{"formula": "Si(111) capped by a monolayer of H, one on each topmost Si", "case": "etch step (*Si)2SiBr2 + Br(g) → (*Si)SiBr3 + *Si• (Br• breaking the Si-Si back bond; once the site has reacted with 1 HBr), 1.15 nm² surface cell", "xc": "r2SCAN+rVV10", "remark": "its electronic state is in doubt; the saddle covers only a later part of the step", "r(Si-Br) at the TS, bond formed [Å]": 2.33, "Si-Si distance at the transition state, a bond that the reaction breaks [Å]": 2.79, "lower bound on the imaginary frequency of the transition state [cm⁻¹]": 13}
{"formula": "hydroxylated α-quartz SiO2(0001) surface with a geminal silanol density of 9.7 OH/nm²", "case": "etch step (*O)2Si(OH)2 + HBr(g) → (*O)2SiBr(OH) + H2O(g) (HBr replacing OH), 1.44 nm² surface cell", "xc": "r2SCAN+rVV10", "r(Si-Br) at the TS, bond formed [Å]": 2.33, "r(O-H) at the TS, bond formed [Å]": 0.96, "r(Br-H) at the TS, bond broken [Å]": 2.46, "r(Si-O) at the TS, bond broken [Å]": 2.29, "lower bound on the imaginary frequency of the transition state [cm⁻¹]": 73}